Calculated properties

Within HSE06 hybrid DFT, Ge on Al's site next to a vacancy of Al in alpha-Al2O3 (R-3c) (in its lowest form at each charge) (remark: the supercell may bias an open shell's anisotropy; not checked against measurements) is found to have a change in formation energy at a hydrostatic volume change of -1.5% (charge -1, Fermi level at the valence band top) of 97 meV, a change in formation energy at a hydrostatic volume change of +1.5% (charge -1, Fermi level at the valence band top) of -110 meV, a change in formation energy at -2% biaxial strain in the (001) plane (charge -1, Fermi level at the valence band top) of -34 meV, a change in formation energy at +2% biaxial strain in the (001) plane (charge -1, Fermi level at the valence band top) of -296 meV, a change in formation energy at -1% strain under uniaxial stress along [100] in the most favourable orientation (charge -1, Fermi level at the valence band top) of -13 meV and a change in formation energy at +1% strain under uniaxial stress along [100] in the most favourable orientation (charge -1, Fermi level at the valence band top) of -60 meV. Within rev-vdW-DF2, the loss of one H atom from adsorbed CH₃CH(CH₃)OH to the Ir(111) surface, leaving CH₃CH(CH₃)O* and H*, at a CO precoverage of 7.8 per nm² (surface cell area 1.03 nm²) (remark: the layer rearranges into a higher form than its reference, and a lower one may exist) is found to have a O-H distance in the transition state (breaking bond) of 1.54 Å, a magnitude of the transition state's imaginary frequency (rigid slab) of 629 cm-1, a net Bader charge on the adsorbate in the transition state of -0.16 e and a zero-point correction to the forward barrier of -0.19 eV. Within r2SCAN+rVV10, the band of the wag of NH2 bonded to Hf and Si (mixed with the twist of NH2 bonded to Hf and Si; the higher in wavenumber of 2 such; one mode per cell) at the reacting site before the step N-HfCl2(NH2)* + NH3 → N-HfCl(NH2)2* + HCl (earlier: HfCl4 binds at N-H and loses Cl as HCl, then NH3 replaces the grafted group's Cl with NH2, releasing HCl) on β-Si₃N₄(0001) with NH₂ and NH coverages of 6.0 and 6.0 nm⁻² (cell area 1.5 nm²) (remark: not checked against measurements) is found to have an infrared intensity (per cell, field normal to the surface) of 19 km/mol. Li on Al's site next to Si on Al's site in wurtzite AlN (P63mc) (in its lowest form at each charge) was studied in DD-r2SCAN (remark: not checked against measurements), where its transition level above valence band (0/-1) equals 1.89 eV, its pressure coefficient of the transition level's height above the valence band (0/-1) equals -1 meV/GPa and its pressure coefficient of the transition level's depth below the conduction band (0/-1) equals 45 meV/GPa. A Hf–N defect pair (Hf_Zr–N_O) in baddeleyite (zirconia) (charge +2, spin 1/2, on the O site with 3 Zr at a mean 2.09 Å, about C1 symmetry, nucleus: Zr with 7 O at 2.03 to 2.29 Å, 3.12 Å from the atom with the most spin) was studied in DD-PBE0 on HSE06 geometries (remark: the isotropic part lacks core polarization), where its axial ⁹¹Zr hyperfine coupling b (A∥ = a + 2b) equals -3.03 MHz. Within rev-vdW-DF2, an ordered monolayer of the carboxylic acid C5H10O2 (R-COOH → RCOO* + H*, R = butyl, H* on a surface anion) on uncoated beta-Ga₂O₃(010) (surface density 2.91 molecules per nm², 2 in each cell) (remark: this kind of calculation missed its lab check) is found to have a monolayer thickness (from the uncoated surface's top atom to the molecules', not counting H) of 4.6 Å. Within rev-vdW-DF2, the surface reaction RuCl₄(ads) + H(ads) → RuCl₃(ads) + HCl(ads) on Al/Ru-terminated RuAl(110) (remark: this method missed its lab check; only an estimate, as no saddle converged) is found to have an activation barrier from the separately adsorbed reactants of 2.36 eV. Within transition-state theory on ωB97M-V//r2SCAN+rVV10 with a CCSD(T) cluster correction, the reaction O-SbCl2* + H2O + H2O → O-SbCl(OH)* + HCl + H2O (co-reactant's ligand exchange; following O-H* + SbCl3 → O-SbCl2* + HCl; the grafted Sb is bonded to one O of the surface) on α-cristobalite SiO₂(101) terminated by 4.9 non-geminal single silanol groups per nm² (1.63 nm² surface cell) (remark: r2SCAN+rVV10 missed its lab check on barriers; the products lie above the transition state; the saddle may be that of another motion) is found to have a log10 of the rate constant of crossing the barrier in s⁻¹ (from the adsorbed state, 100 °C) of 1.4, a log10 of the rate constant of crossing the barrier in s⁻¹ (from the adsorbed state, 200 °C) of 3.5, a log10 of the rate constant of crossing the barrier in s⁻¹ (from the adsorbed state, 300 °C) of 4.9 and a log10 of the rate constant of crossing the barrier in s⁻¹ (from the adsorbed state, 400 °C) of 5.9.